Calculated properties

[ωB97M-V/SMD//B3LYP-D4 with no outer waters] [Mn(OH)₃(H₂O)]- in aqueous media, distorted tetrahedral, sextet: Wiberg bond order from Mn to hydroxide = 0.32, Wiberg bond order from Mn to water = 0.12
[ωB97M-V/SMD//B3LYP-D4 with no outer waters] [Mn(OH)(H₂O)₅]2+ (solvent: water), octahedral, quintet: Wiberg bond order from Mn to hydroxide = 0.82, lowest Wiberg bond order from Mn to water = 0.20, highest Wiberg bond order from Mn to water = 0.26